First-principles data

With r2SCAN, we obtain for ordered RuAs₁.₅P₀.₅ (space group Pm, No. 6) a second-order elastic constant C46 of -1.1 GPa.
With HSE06+SOC, we obtain for positive charge carriers (holes) in TlMgY (space group P6̄2m, No. 189) a Seebeck coefficient S at T = 600 K and doping concentration 1e+18 cm⁻³ of -35 uV/K, a Seebeck coefficient S at T = 600 K and doping concentration 1e+19 cm⁻³ of -34 uV/K, a Seebeck coefficient S at T = 600 K and doping concentration 1e+20 cm⁻³ of -24 uV/K and a Seebeck coefficient S at T = 600 K and doping concentration 1e+21 cm⁻³ of 43 uV/K.
With r2SCAN, we obtain for MgGaON (space group Pca21) (at 300 K) a phonon thermal conductivity (κ_ph) of 54 W m-1 K-1, a monoisotopic lattice thermal conductivity of 57 W m-1 K-1, a phonon thermal conductivity κ_ph in grains of size 100 nm of 23 W m-1 K-1, a lattice thermal diffusivity α_L of 21 mm²/s, an isochoric heat capacity Cv of 2.55 MJ/(m³ K) and a C_v-weighted anharmonic phonon linewidth as % of frequency of 0.43.
Calculations on CoSbP (space group P2₁/c, No. 14) with r2SCAN+SOC (remark: The undoped crystal's own electrons and holes change the coefficient by 10 μV/K or more up to 10¹⁸ per cm³ at 300 K, up to 10¹⁹ at 600 K and up to 10²⁰ at 900 K, and the second set's often at heavier doping and lower temperature too. Those values hang on the gap, and on giving electrons and holes the same relaxation time. r2SCAN usually makes a gap too narrow. HSE06 gives these bands a gap of 0.28 eV) yield a number density of carriers of each sign without doping at 300 K of 5.7e+17 per cm³, a number density of carriers of each sign without doping at 600 K of 1.3e+19 per cm³ and a number density of carriers of each sign without doping at 900 K of 5.5e+19 per cm³.
Calculations on ZrSrN₂ (space group R3̄m, No. 166) with r2SCAN yield a wavenumber shift per unit pressure of the highest-lying mode of 4.2 cm-1/GPa, a mode Grüneisen parameter γ(ω_max) of 1.13, a minimum phonon Gruneisen parameter with a low-frequency cutoff of 50 cm-1 of 0.97 and a B of 162 GPa.
With r2SCAN, we obtain for Mg2CdO3 (space group P-3m1) a per-axis rms displacement of Mg atoms from equilibrium at 0 K of 0.049 angstrom, a per-axis rms displacement of Cd atoms from equilibrium at 0 K of 0.035 angstrom and a per-axis rms displacement of O atoms from equilibrium at 0 K of 0.054 angstrom.
With r2SCAN+U and HSE06, we obtain for MnAlW2O8 (space group Pc) a second-order elastic constant C46 of 4.7 GPa.
With HSE06+SOC, we obtain for negative charge carriers (e⁻) in H₃O₅LiS (space group Pna2₁, No. 33) a Seebeck coefficient S at T = 900 K and doping concentration 1e+18 cm⁻³ of -568 uV/K, a Seebeck coefficient S at T = 900 K and doping concentration 1e+19 cm⁻³ of -371 uV/K and a Seebeck coefficient S at T = 900 K and doping concentration 1e+20 cm⁻³ of -184 uV/K.
Calculations on Al₄La (space group I4/mmm, No. 139) with r2SCAN yield a % change in a per 1% change in cell volume of 0.39 and a percent expansion of the c axis for 1% volume expansion of 0.22.
Calculations on tantalum nitride (space group I4₁md, No. 109) (at 300 K) with r2SCAN yield a 50% thermal conductivity accumulation frequency of 168 cm-1 and a 90% thermal conductivity accumulation frequency of 212 cm-1.
With r2SCAN, we obtain for SrCu2(BO3)2 (space group I-42m) a r.m.s. amplitude of thermal vibration of Sr along the c-axis at T = 298 K of 0.099 angstrom, a root mean square atomic displacement (Sr, ⊥ c, 298 K) of 0.092 angstrom, a r.m.s. amplitude of thermal vibration of Cu along the c-axis at T = 298 K of 0.154 angstrom, a root mean square atomic displacement (Cu, ⊥ c, 298 K) of 0.071 angstrom, a r.m.s. amplitude of thermal vibration of B along the c-axis at T = 298 K of 0.128 angstrom and a root mean square atomic displacement (B, ⊥ c, 298 K) of 0.073 angstrom.
With r2SCAN, we obtain for L21 InZrNi₂ an average Ni vibrational frequency ω_av of 130 cm-1, an average Zr vibrational frequency ω_av of 167 cm-1 and an average In vibrational frequency ω_av of 139 cm-1.
With r2SCAN+U, we obtain for CoSbAsO₆ (space group P3̄1c, No. 163) (at 300 K) a 50% thermal conductivity accumulation frequency of 81 cm-1 and a 90% thermal conductivity accumulation frequency of 226 cm-1.
With HSE06+SOC, we obtain for Al₃Ru₄B₂ (space group P4/mmm, No. 123) an undoped Seebeck coefficient at 300 K in the density-of-states scattering model of 9 uV/K, an undoped Seebeck coefficient at 600 K in the density-of-states scattering model of 3 uV/K and an undoped Seebeck coefficient at 900 K in the density-of-states scattering model of -6 uV/K.
Calculations on MgLi₂Si (space group P4̄3m, No. 215) with r2SCAN yield a highest lattice vibrational frequency of 449 cm-1, a DOS-weighted average phonon frequency ω_av of 260 cm-1, a Debye temperature Θ_D based on the mean phonon frequency ⟨ω⟩ of 499 K, a widest phononic band gap of 0 cm-1, a ZPVE of 48.4 meV/atom and a mass-specific isochoric heat capacity at 298 K of 1.31 J/g·K.
Calculations on NpKN₂ (space group C2/m, No. 12) (at 600 K) with r2SCAN yield a phonon thermal conductivity (κ_ph) of 4.2 W m-1 K-1, a monoisotopic lattice thermal conductivity of 4.2 W m-1 K-1, a phonon thermal conductivity κ_ph in grains of size 100 nm of 3.4 W m-1 K-1, a lattice thermal diffusivity α_L of 1.9 mm²/s, an isochoric heat capacity Cv of 2.25 MJ/(m³ K) and a C_v-weighted anharmonic phonon linewidth as % of frequency of 4.1.
With r2SCAN, we obtain for Hf₂CuLaN₄ (space group Cmcm, No. 63) (remark: without LO-TO splitting) a highest Γ-point phonon frequency of 740 cm-1.
With r2SCAN, we obtain for Cd2BeO3 (space group Cmc21) a vibrational contribution to the free energy at 50 K of 67 meV/atom, a vibrational contribution to the free energy at 100 K of 64 meV/atom, a vibrational contribution to the free energy at 200 K of 53 meV/atom, a vibrational contribution to the free energy at 298 K of 34 meV/atom, a vibrational contribution to the free energy at 600 K of -58 meV/atom and a vibrational contribution to the free energy at 1000 K of -236 meV/atom.
Calculations on BaAlSiH (space group P3m1) with r2SCAN yield an averaged Ba self-IFC of 79 N/m, an averaged Al self-IFC of 142 N/m, an averaged Si self-IFC of 118 N/m and an averaged H self-IFC of 65 N/m.
With r2SCAN, we obtain for ScY₃O₆ (space group Cmc2₁, No. 36) a wavenumber shift per unit pressure of the highest-lying mode of 3.8 cm-1/GPa, a mode Grüneisen parameter γ(ω_max) of 0.85, a minimum phonon Gruneisen parameter with a low-frequency cutoff of 50 cm-1 of -0.2 and a B of 147 GPa.
With r2SCAN, we obtain for manganese gallium selenide (space group I4̄2m, No. 121) an averaged Mn self-IFC of 104 N/m, an averaged Ga self-IFC of 148 N/m and an averaged Se self-IFC of 125 N/m.
Calculations on rock-salt barium telluride (at 600 K) with r2SCAN+rVV10 yield a heat-carrier mean free path (median) of 17 nm, a thermal-conductivity-weighted median phonon group velocity of 1.8 km s⁻¹ and a median lifetime of the phonons responsible for heat conduction of 7.6 ps.
With r2SCAN and HSE06, we obtain for europium oxyfluoride (space group R3̄m, No. 166) an ε_s of 11.2.
Experiment gives Al2SiO5 (Pnma) a thermal conductivity of 9.1 W/(m K) (sillimanite, 293 K). With r2SCAN, we obtain for sillimanite (Al₂SiO₅) (space group Pnma, No. 62) (at 300 K) a lattice thermal conductivity (κ_l) along [100] of 14 W m-1 K-1, a lattice thermal conductivity along the b axis of 30 W m-1 K-1 and a lattice thermal conductivity along the c axis of 13 W m-1 K-1.